DFT results

Within SevenNet-0 (machine-learned potential), monoclinic AgKOS₃Zn₃ in Cm (remark: doubtful: the cell and its end members may not have kept one structure) is found to have a formation energy referenced to the Cm phases of KAgZn₃O₄ and KAgZn₃S₄ of 20.93 meV per atom.